LDA predicts that orthorhombic Co1 Sc1 Si1 (Pnma) has a mean atomic volume of 13.8 Å³/atom.
r2SCAN gives hexagonal ordered Sn₀.₅Ge₀.₅ (P6₃mc) (-1.2% [0001] uniaxial strain) a mean atomic volume of 28.5 Å³/atom.
PBE+D3(BJ) gives hexagonal Mo1 Re1 S4 (P6̄m2) a mean atomic volume of 17.0 Å³/atom.
r2SCAN gives InGaAs2N4 (P3m1) a mean atomic volume of 13.8 Å³/atom.
SevenNet-0 (machine-learned potential) predicts that monoclinic Hf1 N5 Ti2 Zr2 (C2/m) (biaxial ε∥ = +2%, (001) plane) has a mean atomic volume of 11.5 Å³/atom.
PET-OMat-S (machine-learned potential) predicts that monoclinic Ge1 N2 O1 Si1 (P2₁) has a mean atomic volume of 13.2 Å³/atom.
r2SCAN predicts that rhombohedral ordered Al₀.₂Sc₀.₈N (R3̄m) (biaxial ε∥ = +1%, (0001) plane) has a mean atomic volume of 10.9 Å³/atom.
PBEsol predicts that orthorhombic Al1 As1 Mg10 (Amm2) (+1.2% [010] uniaxial strain) has a mean atomic volume of 21.3 Å³/atom.